Computed values

According to GGA-PBE, the (111) surface of Cr [Im-3m] (9.9 Å film) (remark: doubtful) has an E$_{vac}$ − E$_{F}$ of 4.09 eV. Measurements on Cr (Im-3m) find a work function of 4.5 eV (in vacuum). According to HSE06 hybrid DFT, a neutral Si-on-Sn antisite (SiSn) (site 2 of 3) in ordered Si$_{0.5}$Sn$_{0.5}$ [No. 44] (30-atom cell) has a calculated maximum gap around the Fermi energy of 0.430 eV and a calculated E$_{gap}$ (HOMO-LUMO) of 0.430 eV. At the DFT-LDA level, a neutral Se-on-S antisite (SeS) (site 1 of 3) in a sheet of HfSSe (27-atom cell) shows an ionization potential (IP) of 5.78 eV. At the r2SCAN meta-GGA level, the (001) surface of Ni3Sn2Bi2 [C2/m] (5.2 Å film) shows an E$_{vac}$ − E$_{F}$ of 4.22 eV. According to HSE06@PBE, a thin (001)-oriented layer of GaN (gallium(III) nitride) (about 8 Å thick, with Al for the outermost Ga) has an electron affinity (EA) of 2.26 eV. According to GGA-PBE, a substitutional As impurity at the Si site (AsSi) in C54 titanium disilicide (under +2.4% of biaxial strain in the (001) plane, 1 in 24) has a lattice parameter a of 4.919 angstrom, a lattice constant b of 8.463 angstrom, a cell parameter along the c axis of 8.515 angstrom, an average bond length at the dopant site (10 nearest neighbors) of 2.752 angstrom and a relative change in volume per atom of 0.050 %. At the SevenNet-0+D3(BJ) (machine-learned potential) level, ScGa2AlO6 [R3] shows an elastic stiffness coefficient c$_{44}$ of 78.45 GPa, a frequency of the highest optical mode at Γ in the computed cell of 674.3 cm-1, an energy of mixing ΔE$_{mix}$ (reference states: Ga$_{3}$AlO$_{6}$ and Sc$_{3}$AlO$_{6}$, both in space group R3) of 10.27 meV per atom, a Hill-averaged Poisson ratio of 0.314, a polycrystalline longitudinal sound velocity of 7.862 km/s and a transverse elastic wave velocity in the polycrystal of 4.091 km/s. At the DFT-LDA level, ordered ZnS$_{0.5}$Se$_{0.5}$ [No. 156] shows a calculated maximum gap around the Fermi energy of 1.438 eV and a calculated E$_{gap}$ (HOMO-LUMO) of 1.438 eV. At the SCAN level, the (100) surface of Ga$_{3}$AsSb$_{2}$ [No. 119] (4.2 Å film) shows an electron affinity (EA) of 4.07 eV. At the PBE+D3(BJ) level, a neutral Al vacancy defect (VAl) in ordered Ga$_{0.5}$Al$_{0.5}$N [No. 156] (36-atom cell) shows a total spin moment m$_{s}$ of the cell of 3 Bohr magnetons and a maximum spin magnetic moment on a single atom of 0.240 Bohr magnetons. According to GGA-PBEsol, a neutral N vacancy defect (VN) (next to 4 Hf and 2 Ti) in HfTi$_{2}$N$_{3}$ (hafnium titanium nitride) [No. 139] (30-atom cell, from the pure elements) has an energy of formation of 3.44 eV. At the GGA-PBEsol level, Mg2FeNiF8 [Immm] shows a ρ$_{calc}$ of 3.890 g/cm3, a mean nearest-neighbour (NN) spacing of 1.991 angstrom, a lattice parameter a of 6.225 angstrom, a lattice constant b of 6.569 angstrom, a cell parameter along the c axis of 6.578 angstrom and a mean interatomic distance between nickel and its 6 nearest neighbouring atoms of 2.016 angstrom. According to PET-OMat-S (machine-learned potential), the Co-Ni compound CoNi$_{2}$ [No. 12] (remark: without LO-TO splitting) has a maximum zone-center phonon frequency (no LO-TO splitting) of 288 cm-1. According to GGA-PBE, Li substituting for Be in BeZnO2 [P3m1] (1 in 9) has a lattice parameter a of 2.997 angstrom, a cell parameter along the c axis of 5.011 angstrom, an average bond length at the dopant site (4 nearest neighbors) of 2.004 angstrom and a relative change in volume per atom of 1.713 %. According to HSE06@PBE, K$_{3}$SbSe$_{4}$ (potassium tetraselenoantimonate) [No. 161] (remark: doubtful) has a calculated maximum gap around the Fermi energy of 2.342 eV. According to GGA-PBE, the (100) surface of NbAs (niobium arsenide) [No. 109] (6.9 Å film) has a surface energy of 2.15 J/m^2.